Simulation summary

[r²SCAN+rVV10] Mg-doped wurtzite BeO with Mg on 50% of cation sites, cell and ions relaxed to zero stress, single Be24Mg24O48 SQS cell: volume/cation = 18.15 Å³, ratio of lattice constants c/a = 1.489, average internal cell parameter u, in units of c = 0.4008
[r²SCAN+rVV10] wz-Al0.75Sc0.25N:Ca,Hf with 4.17% Ca and 4.17% Hf as percentages of all cation sites, cell and ions relaxed to zero stress, single Al32Sc12Hf2Ca2N48 SQS cell: volume/cation = 23.27 Å³, ratio of lattice constants c/a = 1.535, average internal cell parameter u, in units of c = 0.3944
[r²SCAN+rVV10] wurtzite Al0.67Sc0.33N with La on 16.7% of the cation sites, (0001) film at +2% biaxial strain, one quasi-random Al24Sc16La8N48 cell, uniform polarization reversal through the layered hexagonal structure: transition-state cell volume normalized per cation site = 24.84 Å³, c/a ratio at the transition state = 1.355, computed band gap E_g (at the transition state) = 1.4 eV
[r²SCAN+rVV10] wurtzite Al0.75Sc0.25N with Si on 6.25% of the cation sites and compensating vacancies on 2.08% of the cation sites, stress-free, one quasi-random Al32Sc12Si3N48 cell: volume/cation = 22.31 Å³, ratio of lattice constants c/a = 1.554, average internal cell parameter u, in units of c = 0.3927
[r²SCAN+rVV10] polar orthorhombic (Pca21) HfO2, (001) film, -1% biaxial strain, lowest-barrier unconstrained switching path found, 32 f.u.: transition-state cell volume normalized per cation site = 32.74 Å³, computed band gap E_g (at the transition state) = 5.1 eV
[r²SCAN+rVV10] germanium-doped tetragonal-phase ZrO2 (P42/nmc), doping level 6.25% of cation sites, cell and ions relaxed to zero stress, single Zr30Ge2O64 SQS cell: volume/cation = 33.45 Å³
[r²SCAN+rVV10] t-Hf0.5Zr0.5O2:La (P42/nmc) with 6.25% La on the cation sublattice and 1.56% charge-compensating V_O on the O sublattice, on a (111) polar-phase template at +2% epitaxial strain, in its own energetically favored orientation, one Hf15Zr15La2O63 quasirandom configuration (remark: the tetragonal cell is distorted, and is tetragonal only on average): volume/cation = 34.63 Å³, average in-plane stress (positive = tensile, negative = compressive) = 2.4 GPa
[r²SCAN+rVV10] polar orthorhombic (Pca21) HfO2 with Ce on 6.25% of the cation sites, (001) film, -1% epitaxial strain, one Hf30Ce2O64 SQS supercell: volume/cation = 33.16 Å³, mean polar displacement of the anions from their fluorite sites = 0.286 Å, average in-plane stress (positive = tensile, negative = compressive) = -4.9 GPa